{"compound": "Rh", "space_group": "Fm-3m", "system": "free-standing 0.67 nm thick (110) film, 5 atomic layers, with 9.8 Cl atoms/nm² adsorbed in an ordered layer on the top face, 300 K, current along [1-10]", "method": "r²SCAN", "remark": "not checked against measurements; magnetic here, unlike the bulk, perhaps spuriously; functionals differ widely on its moments; the adsorbed atoms are so close that they probably repel and overlap", "ballistic conductance per width (Fermi level shifted by -0.2 eV) [G₀/nm]": 14.7, "ballistic conductance per width (Fermi level shifted by -0.1 eV) [G₀/nm]": 15.2, "ballistic conductance per width (Fermi level shifted by +0.1 eV) [G₀/nm]": 14.3, "ballistic conductance per width (Fermi level shifted by +0.2 eV) [G₀/nm]": 13.4}